r2SCAN gives Ca3O(CN2)2 (P-3m1) a high-frequency dielectric constant of 3.31, a lowest Γ-point optical vibrational wavenumber of 31 cm⁻¹ and a maximum zone-center phonon frequency with LO-TO splitting of 2243 cm⁻¹.
r2SCAN+U predicts that NaTiCl4 (P2_1/c) has a calculated minimum direct band gap of 1.74 eV.
r2SCAN+U gives CdFe2CrO6 (P1) a formation energy of -1.69 eV atom⁻¹.
r2SCAN+rVV10 gives BaGa3Te4 (R-3m) a net spin moment of 0.00 μB/atom.
r2SCAN+D4 predicts that AlH2Cl (C2/m) has a formation energy of -0.49 eV atom⁻¹.
G₀W₀@r2SCAN, before the exciton predicts that Ga5Al(BO3)6 (P-1) has a calculated fundamental gap from G0W0 without electron–hole interaction of 7.60 eV.
HSE06 gives BaPtO2 (Cmcm) a formation energy of -1.70 eV atom⁻¹.
PBE predicts that ZrBe2H2 (P-3m1) has a formation energy of -0.29 eV atom⁻¹.